First-principles data

Within MACE-MPA-0 (machine-learned potential), Cd2SnGeP3As [Pc] is found to have a polycrystalline shear modulus in the Voigt-Reuss-Hill approximation of 18.11 GPa, an aggregate Young's modulus Y (VRH) of 48.92 GPa, a maximum zone-centre vibrational frequency of the computational cell of 323.7 cm^-1, a relative energy E$_{rel}$ (reference: P1 ordering) of 39.61 meV/atom, a ν$_{VRH}$ of 0.350 and a longitudinal wave velocity of the polycrystalline aggregate of 4.094 km s⁻¹.
orthorhombic CeCoAl$_4$ [Cmcm, No. 63] was studied in PET-OMat-S (machine-learned potential), where its polycrystalline shear modulus in the Voigt-Reuss-Hill approximation equals 56.83 GPa, its aggregate Young's modulus Y (VRH) equals 139.8 GPa, its ν$_{VRH}$ equals 0.230, its longitudinal wave velocity of the polycrystalline aggregate equals 5.800 km s⁻¹, its transverse elastic wave velocity in the polycrystal equals 3.436 km s⁻¹ and its θ$_D$^el equals 435.2 K.
tetragonal HfPd$_2$In [P4/mmm, No. 123] was studied in MACE-MPA-0 (machine-learned potential), where its polycrystalline shear modulus in the Voigt-Reuss-Hill approximation equals 36.05 GPa, its aggregate Young's modulus Y (VRH) equals 95.93 GPa, its single-crystal elastic constant C11 equals 150.3 GPa, its single-crystal elastic constant C12 equals 100.2 GPa, its single-crystal elastic constant C13 equals 68.54 GPa and its single-crystal elastic constant C33 equals 104.9 GPa.
tetragonal PtSiGe [I$\bar{4}$, No. 82] was studied in MACE-MPA-0 (machine-learned potential), where its polycrystalline shear modulus in the Voigt-Reuss-Hill approximation equals 29.63 GPa, its aggregate Young's modulus Y (VRH) equals 83.09 GPa, its maximum zone-centre vibrational frequency of the computational cell equals 312.6 cm^-1, its relative energy E$_{rel}$ (reference: P4/nmm ordering) equals 31.97 meV/atom, its ν$_{VRH}$ equals 0.402 and its longitudinal wave velocity of the polycrystalline aggregate equals 4.405 km s⁻¹.
Within SevenNet-l3i5 (machine-learned potential), cubic SrMnSn$_3$ [Pm$\bar{3}$m, No. 221] (remark: not the ground state) is found to have a polycrystalline shear modulus in the Voigt-Reuss-Hill approximation of 6.48 GPa, an aggregate Young's modulus Y (VRH) of 18.65 GPa, a maximum zone-centre vibrational frequency of the computational cell of 205.7 cm^-1 and a ν$_{VRH}$ of 0.438.
orthorhombic K$_2$TlBr$_3$ [Immm, No. 71] was studied in vdW-DF2, where its polycrystalline shear modulus in the Voigt-Reuss-Hill approximation equals 7.97 GPa, its aggregate Young's modulus Y (VRH) equals 20.83 GPa, its ν$_{VRH}$ equals 0.307, its longitudinal wave velocity of the polycrystalline aggregate equals 2.772 km s⁻¹ and its transverse elastic wave velocity in the polycrystal equals 1.461 km s⁻¹.
Within MACE-MPA-0 (machine-learned potential), Co2Ni2GeSi [P4mm] is found to have a polycrystalline shear modulus in the Voigt-Reuss-Hill approximation of 44.21 GPa, an aggregate Young's modulus Y (VRH) of 122.3 GPa, a single-crystal elastic constant C11 of 196.8 GPa, a single-crystal elastic constant C12 of 180.7 GPa, a single-crystal elastic constant C13 of 133.4 GPa and a single-crystal elastic constant C33 of 287.8 GPa.
orthorhombic MnRh$_5$ [Cmmm, No. 65] was studied in MACE-MPA-0 (machine-learned potential), where its polycrystalline shear modulus in the Voigt-Reuss-Hill approximation equals 125.6 GPa, its aggregate Young's modulus Y (VRH) equals 319.9 GPa, its ν$_{VRH}$ equals 0.274, its longitudinal wave velocity of the polycrystalline aggregate equals 5.996 km s⁻¹, its transverse elastic wave velocity in the polycrystal equals 3.347 km s⁻¹ and its θ$_D$^el equals 459.7 K.
Within rev-vdW-DF2, tetragonal KPb$_2$F$_5$ [I4/mmm, No. 139] is found to have a polycrystalline shear modulus in the Voigt-Reuss-Hill approximation of 17.18 GPa, an aggregate Young's modulus Y (VRH) of 42.88 GPa, a single-crystal elastic constant C11 of 93.54 GPa, a single-crystal elastic constant C12 of 25.66 GPa and a single-crystal elastic constant C13 of 8.14 GPa.
Within PET-MAD-S 1.6 (machine-learned potential), hexagonal Y$_2$SnN [P6$_3$/mmc, No. 194] is found to have a polycrystalline shear modulus in the Voigt-Reuss-Hill approximation of 56.94 GPa, an aggregate Young's modulus Y (VRH) of 142.3 GPa, a single-crystal elastic constant C11 of 158.0 GPa, a single-crystal elastic constant C12 of 62.78 GPa, a single-crystal elastic constant C13 of 54.35 GPa and a single-crystal elastic constant C33 of 197.8 GPa.
tetragonal K$_2$NiCl$_5$ [I4mm, No. 107] (on the lattice of Rb2NiCl5) was studied in MACE-MPA-0 (machine-learned potential), where its polycrystalline shear modulus in the Voigt-Reuss-Hill approximation equals 6.35 GPa, its aggregate Young's modulus Y (VRH) equals 15.63 GPa, its single-crystal elastic constant C11 equals 19.75 GPa, its single-crystal elastic constant C12 equals 4.03 GPa, its single-crystal elastic constant C13 equals 6.01 GPa and its single-crystal elastic constant C33 equals 15.46 GPa.
cubic MnPtCoGe [F$\bar{4}$3m, No. 216] was studied in r²SCAN (remark: doubtful: the cell is unstable against strain in DFT), where its polycrystalline shear modulus in the Voigt-Reuss-Hill approximation equals 59.96 GPa, its aggregate Young's modulus Y (VRH) equals 161.6 GPa, its single-crystal elastic constant C11 equals 226.5 GPa, its single-crystal elastic constant C12 equals 152.2 GPa, its single-crystal elastic constant C44 equals 82.60 GPa and its ν$_{VRH}$ equals 0.348.
cubic Y$_2$Ni$_2$O$_7$ [Fd$\bar{3}$m, No. 227] was studied in BEEF-vdW, where its polycrystalline shear modulus in the Voigt-Reuss-Hill approximation equals 96.37 GPa, its aggregate Young's modulus Y (VRH) equals 244.5 GPa, its single-crystal elastic constant C11 equals 290.9 GPa, its single-crystal elastic constant C12 equals 118.4 GPa and its single-crystal elastic constant C44 equals 103.8 GPa.
Within PET-MAD-S 1.6 (machine-learned potential), monoclinic TaNb$_3$As$_2$Sb$_2$ [Cm, No. 8] is found to have a polycrystalline shear modulus in the Voigt-Reuss-Hill approximation of 76.37 GPa, an aggregate Young's modulus Y (VRH) of 194.1 GPa, a ν$_{VRH}$ of 0.271, a longitudinal wave velocity of the polycrystalline aggregate of 5.159 km s⁻¹, a transverse elastic wave velocity in the polycrystal of 2.891 km s⁻¹ and a θ$_D$^el of 356.7 K.
Within r2SCAN+D3(BJ), tetragonal BiOI [P4/nmm] is found to have a polycrystalline shear modulus in the Voigt-Reuss-Hill approximation of 21.58 GPa, an aggregate Young's modulus Y (VRH) of 53.69 GPa, a single-crystal elastic constant C11 of 108.3 GPa, a single-crystal elastic constant C12 of 41.90 GPa and a single-crystal elastic constant C13 of 15.34 GPa.
Within PET-OMat-S (machine-learned potential), tetragonal Mn$_3$Co$_4$Pd [P$\bar{4}$m2, No. 115] is found to have a polycrystalline shear modulus in the Voigt-Reuss-Hill approximation of 78.75 GPa, an aggregate Young's modulus Y (VRH) of 201.2 GPa, a single-crystal elastic constant C11 of 204.7 GPa, a single-crystal elastic constant C12 of 131.0 GPa, a single-crystal elastic constant C13 of 108.7 GPa and a single-crystal elastic constant C33 of 251.0 GPa.
cubic CuAg$_7$ [Fm$\bar{3}$m, No. 225] was studied in EAM (force field), where its polycrystalline shear modulus in the Voigt-Reuss-Hill approximation equals 30.20 GPa, its aggregate Young's modulus Y (VRH) equals 82.73 GPa, its single-crystal elastic constant C11 equals 126.8 GPa, its single-crystal elastic constant C12 equals 95.17 GPa, its single-crystal elastic constant C44 equals 46.54 GPa and its ν$_{VRH}$ equals 0.370.
Within PET-OMAD-S+D3(BJ) (machine-learned potential), monoclinic In$_2$Ga$_2$BAs$_5$ [C2, No. 5] is found to have a polycrystalline shear modulus in the Voigt-Reuss-Hill approximation of 34.18 GPa, an aggregate Young's modulus Y (VRH) of 88.63 GPa, a maximum zone-centre vibrational frequency of the computational cell of 536.7 cm^-1, a relative energy E$_{rel}$ (reference: I$\bar{4}$m2 ordering) of -0.519 meV/atom, a ν$_{VRH}$ of 0.296 and an estimated Vickers hardness (empirical correlation) of 5.162 GPa.
Within EAM (force field), tetragonal Ti$_3$WCoAl$_5$ [P4mm, No. 99] (remark: doubtful: it relaxed to a cell whose proportions differ from the given one's by over 8%) is found to have a polycrystalline shear modulus in the Voigt-Reuss-Hill approximation of 29.98 GPa, an aggregate Young's modulus Y (VRH) of 80.69 GPa, a single-crystal elastic constant C11 of 176.5 GPa, a single-crystal elastic constant C12 of 53.31 GPa, a single-crystal elastic constant C13 of 68.65 GPa and a single-crystal elastic constant C33 of 89.15 GPa.
Within MACE-MPA-0 (machine-learned potential), hexagonal BaHOBr [P6$_3$mc, No. 186] is found to have a polycrystalline shear modulus in the Voigt-Reuss-Hill approximation of 8.29 GPa, an aggregate Young's modulus Y (VRH) of 22.70 GPa, a single-crystal elastic constant C11 of 47.85 GPa, a single-crystal elastic constant C12 of 25.77 GPa, a single-crystal elastic constant C13 of 16.36 GPa and a single-crystal elastic constant C33 of 49.51 GPa.
Within vdW-DF3-opt2, Ba2CaSeO6 [Fm-3m] is found to have a polycrystalline shear modulus in the Voigt-Reuss-Hill approximation of 74.13 GPa, an aggregate Young's modulus Y (VRH) of 184.2 GPa, a single-crystal elastic constant C11 of 224.0 GPa, a single-crystal elastic constant C12 of 66.64 GPa and a single-crystal elastic constant C44 of 71.25 GPa.
Within SevenNet-0 (machine-learned potential), Hf4NiAs [P4/mcc] is found to have a polycrystalline shear modulus in the Voigt-Reuss-Hill approximation of 37.19 GPa, an aggregate Young's modulus Y (VRH) of 102.6 GPa, a single-crystal elastic constant C11 of 174.2 GPa, a single-crystal elastic constant C12 of 127.0 GPa, a single-crystal elastic constant C13 of 112.1 GPa and a single-crystal elastic constant C33 of 238.3 GPa.
Within PET-OMAD-S (machine-learned potential), orthorhombic PbCd$_2$SnSe$_4$ [Fmmm, No. 69] is found to have a polycrystalline shear modulus in the Voigt-Reuss-Hill approximation of 22.75 GPa, an aggregate Young's modulus Y (VRH) of 60.41 GPa, a maximum zone-centre vibrational frequency of the computational cell of 158.5 cm^-1, a relative energy E$_{rel}$ (reference: Pmmm ordering) of -25.32 meV/atom, a ν$_{VRH}$ of 0.328 and a longitudinal wave velocity of the polycrystalline aggregate of 3.494 km s⁻¹.
Within MACE-MPA-0 (machine-learned potential), orthorhombic NbZr$_2$N [Immm, No. 71] is found to have a polycrystalline shear modulus in the Voigt-Reuss-Hill approximation of 42.43 GPa, an aggregate Young's modulus Y (VRH) of 114.8 GPa, a ν$_{VRH}$ of 0.353, a longitudinal wave velocity of the polycrystalline aggregate of 5.209 km s⁻¹, a transverse elastic wave velocity in the polycrystal of 2.483 km s⁻¹ and a θ$_D$^el of 320.5 K.